When tetragonal Sc2MgSi2 (P4/mbm) is calculated with r2SCAN, the theoretical electronic band gap is 0.00 eV.

When trigonal AgNiScF6 (P-31c) is calculated with HSE06, the theoretical electronic band gap is 4.99 eV.

We ran HSE06 on tetragonal Sr4SnSe5 (I4) and found that its theoretical electronic band gap is 2.48 eV.

When monoclinic LaBiO3 (P2_1/c) is calculated with r2SCAN, the theoretical electronic band gap is 2.35 eV.